DFT results

Ag2Mn3(P2O7)2 in P-1, no. 2; r2SCAN+U; degree of spin polarisation of a current flowing in the best direction: 0.00 %; maximum altermagnetic splitting ΔE_max: 0.00 eV; avg. altermagnetic splitting ΔE_avg: 0.000 eV
AgFeO(SeO3) in P21, no. 4; r2SCAN+U+rVV10; largest atom-resolved magnetic moment: 3.77 μB; saturation magnetic polarisation J_s: 0.00 T; FM stabilisation energy against the most favourable competing order: -145 meV per magnetic atom
Li2ReCl6 in P-31m, no. 162; r²SCAN; magnetic moment: 0.00 Bohr magnetons per atom
TlSb in P21/c, no. 14; r2SCAN+rVV10; heat of formation: 0.03 eV/atom
Co2O(SO4) in C2/m, no. 12; r²SCAN; density ρ: 4.29 g cm⁻³; energy above the convex hull of competing phases: 105 meV atom⁻¹; cohesive energy: 4.60 eV/atom
MgAl2Sb2Se4 in P-3m1; vdW-DF3-opt2; magnetic moment: 0.00 Bohr magnetons per atom
Ag2ZnIn in P4/mmm; r2SCAN+rVV10; compression modulus: 89 GPa
CoRh3O6 in I41/amd; r2SCAN+U; density ρ: 6.57 g cm⁻³; energy above the convex hull of competing phases: 55 meV atom⁻¹; Fermi-level density of states: 0.37 per eV per atom
CuHfSnO5 in P21, no. 4; r2SCAN+rVV10; density ρ: 7.80 g cm⁻³; energy above the convex hull of competing phases: 75 meV atom⁻¹
ZnSn2Sb2(103) surface in I41/amd, no. 141; r2SCAN+rVV10; specific surface energy: 0.61 J/m2
InAl3N4 in Cm, no. 8; r²SCAN; compression modulus: 189 GPa
KNa2MnGa2O6(OH)4 in P1, no. 1; r²SCAN; shear elastic modulus: 15 GPa; tensile modulus: 38 GPa